1. amorphous InGaZnO₄, O atom (bonded to 3 In and 1 Ga; 2.92 Å from the defect) at interstitial H (charge +1; as a hydroxyl; nearest metals In at 2.5 Å, In at 2.7 Å, Ga at 2.7 Å, Ga at 2.9 Å and In at 3.1 Å): HSE06 on r2SCAN geometries (remark: such values missed their lab check; a learned potential made the glass) quadrupole coupling C_Q of ¹⁷O -1.54 MHz